Computed values

Crystal & Symmetry & Method & Density of states within about 0.2 eV of the Fermi level [states/eV per atom] \\
\hline
Cu2ZnSiO4 & P-3m1 & DFT (PBEsol) & 0.354 \\
Sn2Pb3CGe4 & Imm2 & SCAN & 0.169 \\